| Crystal | Space group | System | Theory | Depth of the hydrogen interstitial donor level below the conduction band edge [eV] | Acceptor ionization energy [eV] | Energy separation between the deepest defect level and the nearest band edge [eV] |
|---|---|---|---|---|---|---|
| Na3IrCl6 | P-31c | interstitial H | r²SCAN, against HSE06's band edges | 2.36 | 1.41 | 1.41 |